Calculated properties

At the RPBE level, O diffusion along the coincidence interface of Mo(110) with Ta-terminated WC-type TaN(0001) (matched at 15:14 surface cells, rotated by 0.4°, TaN strained by 1.4% and -0.7%) (remark: the same calculation in r2SCAN missed its lab check; an idealized interface; the path in the bulk is nearly flat, and its top is unsure) shows an activation energy in the easiest direction minus the bulk value of 1.44 eV and a ΔQ + E$_{seg}$ for the direction of lowest activation energy, with ΔQ = Q$_{gb}$ − Q$_{bulk}$ of -0.79 eV.

At the RPBE+D4 level, O diffusion along the coincidence interface of Mo(110) with two sheets of graphene (16 surface cells on 22 of graphene, rotated 6.2°, with graphene strained by -0.1% and -2.6%) (remark: the same calculation in r2SCAN missed its lab check; an idealized interface; its electronic state is unsure; its dispersion energy is unsure; the path in the bulk is nearly flat, and its top is unsure) shows an activation energy in the easiest direction minus the bulk value of 1.37 eV and a ΔQ + E$_{seg}$ for the direction of lowest activation energy, with ΔQ = Q$_{gb}$ − Q$_{bulk}$ of -2.00 eV.